Simulation summary

Compound  System  Functional  Remark  Result
pristine Ru(0001)  butanethiol adsorbed, 1.01 nm² cell, gas at 10 Pa  transition-state theory on rev-vdW-DF2//r²SCAN+rVV10  this method missed its lab check on desorption  log10 of the equilibrium fractional coverage by the intact molecule at 250 °C, ignoring reactions 0.0
bare Mo(110)  MoCl5 adsorbed on a full inhibitor layer of methanethiol (bound by MeSH → CH3S* + ½ H2; 7.8 per nm²), 1.54 nm² cell, gas at 10 Pa  transition-state theory on optB88-vdW//r²SCAN+rVV10  not checked against measurements; each molecule is taken to wait as the bound ion; the adsorbed precursor is ionized, so this holds only at about one per cell; with estimated vibrations  log10 of the equilibrium fractional coverage by the intact molecule at 400 °C, ignoring reactions 0.0
methylated amorphous SiO$_2$ with 2.8 Si-CH$_3$/nm² and 1.4 OH/nm² (model of SiOCH)  dicarbonyl(cyclopentadienyl)(ethyl)ruthenium adsorbed on a full inhibitor layer of (dimethylamino)trimethylsilane (bound by SiMe3(NMe2) + H* → SiC3H9* + C2H7N; 0.7 per nm²), 1.45 nm² cell, gas at 10 Pa  transition-state theory on ωB97M-V//r²SCAN+rVV10  not checked against measurements; one patch of a glass that a learned potential made; the slab may have a lower form; with estimated vibrations  log10 of the equilibrium fractional coverage by the intact molecule at 250 °C, ignoring reactions -8.2
clean (100) surface of TiN  MoCl5 adsorbed on a full inhibitor layer of butyltrihydroxysilane (bound by Si(nBu)(OH)3 → SiC4H11O3* + ½ H2; 5.6 per nm²), less one molecule per cell,, 1.78 nm² cell, gas at 10 Pa  transition-state theory on r²SCAN+rVV10  not checked against measurements; the adsorbed precursor is ionized, so this holds only at about one per cell; with estimated vibrations  log10 of the equilibrium fractional coverage by the intact molecule at 400 °C, ignoring reactions -2.1
pristine W(110)  1-hexyne adsorbed, 1.13 nm² cell, gas at 10 Pa  transition-state theory on rev-vdW-DF2//r²SCAN+rVV10  this method missed its lab check on desorption  log10 of the equilibrium fractional coverage by the intact molecule at 250 °C, ignoring reactions 0.0
a-HfO$_2$ (6.7 OH/nm²)  MoCl5 adsorbed on a full inhibitor layer of aniline (bound by aniline + OH* → C6H6N* + H2O; 4.2 per nm²), 1.19 nm² cell, gas at 10 Pa  transition-state theory on rev-vdW-DF2//r²SCAN+rVV10  not checked against measurements; one patch of a glass that a learned potential made; the adsorbed precursor is ionized, so this holds only at about one per cell; with estimated vibrations  log10 of the equilibrium fractional coverage by the intact molecule at 400 °C, ignoring reactions -7.9
amorphous Si3N4 with 4.3 NH2 and 4.3 NH per nm²  HfI4 adsorbed on a full inhibitor layer of acetylacetone (enol) (bound by Hacac + NH2* → C5H7O2* + NH3; 3.4 per nm²), less one molecule per cell,, 1.16 nm² cell, gas at 10 Pa  transition-state theory on HSE06-D3(BJ)//r²SCAN+rVV10  not checked against measurements; one patch of a glass that a learned potential made; the slab has a lower form; with estimated vibrations  log10 of the equilibrium fractional coverage by the intact molecule at 250 °C, ignoring reactions 0.0
amorphous Al2O3 with 7.2 OH per nm²  Mo(CO)6 adsorbed on a full inhibitor layer of aniline (bound by aniline + OH* → C6H6N* + H2O; 4.5 per nm²), less one molecule per cell,, 1.11 nm² cell, gas at 10 Pa  transition-state theory on HSE06-D3(BJ)//r²SCAN+rVV10  not checked against measurements; one patch of a glass that a learned potential made; the slab has a lower form; with estimated vibrations  log10 of the equilibrium fractional coverage by the intact molecule at 250 °C, ignoring reactions -7.9